Simulation summary

polar orthorhombic (Pca21) HfO2 with Al on 12.5% of the cation sites and compensating vacancies on 3.12% of the O sites, (111)-oriented film at 0% epitaxial strain, biaxial, one Hf28Al4O62 special quasirandom structure, uniform switching in which polar layers become spacers and vice versa / HSE06 on r2SCAN+rVV10 geometries (remark: not checked against measurements; a more distorted form of the stress-free polar phase is lower; may be too low, as this method's own top may lie elsewhere; another path to the same state is lower) / activation barrier for ferroelectric switching: 10.6 meV per formula unit
gallium nitride (GaN), tin substitutional on gallium adjacent to a native nitrogen interstitial, charge 0, C1 but nearly Cs symmetry, local vibrational mode: the 2nd highest of 4 / RPBE at r2SCAN's lattice / harmonic wavenumber ν̃: 772 cm-1
CH3F on the Al-terminated (110) surface of D0₂₃ ZrAl3 / optB88-vdW//rev-vdW-DF2 (remark: the same calculation in rev-vdW-DF2 missed its lab check on binding energies) / harmonic Gibbs free energy of adsorption at 10 Pa and 200 °C: 0.71 eV / harmonic Gibbs free energy of adsorption at 10 Pa and 300 °C: 0.91 eV / harmonic Gibbs free energy of adsorption at 10 Pa and 400 °C: 1.10 eV
Al3Hf in I4/mmm, free-standing 0.66 nm thick (001) film, D0_22, 3-layer slab with Al termination on both sides / RPBE on rescaled r2SCAN geometries / N(EF): 0.492 states/(eV atom)
ZnSnO3 with an amorphous structure, reaction Zn-O + H2 → Zn-H + H-O of one molecule with one Zn-O bond, single representative site, bond length 2.07 Å, nearest neighbors 4 O for the attacked Zn and 3 Zn and 1 Sn for the leaving O, whose other bonds lie at 80°, 109° and 125° to the breaking bond / PBE0-D3(BJ) on r2SCAN+rVV10 geometries (remark: barely checked against measurements; a learned potential made the glass; other bonds change too; probably about 0.2 eV too low, to judge by coupled cluster on molecules; the search is unsure in glasses with a metal; reducing the cations instead may be far more favourable; the energy may include a settling of the glass; a higher saddle may lie on the way) / transition-state energy relative to the gas-phase molecule and pristine glass: 1.75 eV
a free-standing (0001) film of 7 cation layers cut from wurtzite (P63mc) AlN, 2×2 cell, with 3 × (OH⁻ added on the positive face and H⁺ added on the negative face), doped with 1 In for Al per 33 Å² cell, dopants in the outermost cation layer at the polarization's positive face / r2SCAN+rVV10 (remark: not checked against measurements) / solution energy (taking up wurtzite InN and giving off wurtzite AlN): -0.490 eV per In
gas-phase CH4 activation by CuI through oxidative addition to yield CuH(CH3)I / PW6B95-D3(BJ)//ωB97X-D3(BJ) (remark: the same calculation in ωB97M-V missed its lab check on activation energies) / ΔH‡(298 K) relative to separated reactants on the triplet surface: 346.7 kJ/mol
(101)-oriented α-cristobalite SiO2 with a single-silanol surface concentration of 4.9 × 10¹⁴ cm⁻², O atom (in H3O2Si; bonded to O and Si) of the adsorbed product of the step O-SiH3* + H2O2 → O-SiH2(OOH)* + H2 (earlier: SiH3(NiPr2) binds at O-H and loses NiPr2 as HNiPr2), θ = 0.61 nm⁻² / r2SCAN on r2SCAN+rVV10 geometries (remark: the product may have lower forms; less sure, as electrons probably drifted into a level that the hole pulls down) / Bader charge on core-ionised O, counting the hole's positive charge: -0.41 e / adsorbate's uptake of Bader electrons in response to core ionisation (overstates the charge transfer): 0.14
bare Mo(110), surface Mo atom (bonded to 10 Mo, and to F of the adsorbate; level with the adsorbate-free surface's top heavy atom; one of 5 alike) beside reacted SF4 (split into S (on Mo) and 4 × F (on Mo)), coverage 0.89 per nm² / PBEsol ΔSCF on r2SCAN+rVV10 geometries (remark: its lab check passed, but had no case like this; other products may be lower) / Mo 3d5/2 BE (vs. EF, one-point calibration to experiment): 227.81 eV / Mo 3d5/2 relative binding energy (substrate line set to zero): -0.09 eV
the reaction Ti(cyclo[CCHCHCHCHCH])* → Ti* + cyclo[CCHCHCHCHCH]* on Si/Ti-terminated C54-TiSi2(131) (axes a < b < c) / RPBE//rev-vdW-DF2 (remark: this method puts whole depositions too far uphill) / energy change of the surface reaction, each species adsorbed on its own: 0.83 eV
bare MgO (100) substrate, Ta atom (bonded to 5 Cl, and to O of the surface) of intact adsorbed TaCl5, θ = 0.71 nm⁻² / r2SCAN ΔSCF on r2SCAN+rVV10 geometries (remark: not checked against measurements; a bond of the surface opens; less sure, as electrons probably drifted into a level that the hole pulls down; less sure for a transition metal in a compound) / Ta 4f7/2 binding energy shift relative to Ta bonded to 5 Cl in gas-phase TaCl5: -2.57 eV / final-state relaxation contribution to the Ta 4f7/2 chemical shift from tantalum bonded to 5 chlorine atoms in the free TaCl5 molecule: -1.26 eV
α-Ga2O3 (R-3c) with Mo on 6.25% of the Ga sites (2.6×10²¹ cm⁻³), periodic array of neutral dopants, at the undoped r2SCAN lattice, no spin-orbit coupling / HSE06 on r2SCAN geometries (remark: not checked against measurements) / relative conduction band velocity at EF assuming one electron per dopant (doped over undoped, with the dopant-array band-folding correction): 0.90 / unfolded conduction band (CB) weight at the Fermi level for an electron density equal to the dopant density: 84 % / site-projected CB weight on Mo (at the filling level for 1 electron/dopant): 8.6 % / host CB weight on the substitution site before doping (at EF for one electron per dopant): 3.2 %